Computed values

Q: What does HISS give for an Al interstitial in 2H-aluminium nitride (net spin 1 μB at charge +2 and 0 μB at charge +1) (remark: one charge is never the lowest (negative U))?
A: The mass-weighted displacement ΔQ between the charge states (+2/+1) is 3.87 amu^½ Å and the largest displacement of an atom between the charge states (+2/+1) is 0.50 Å.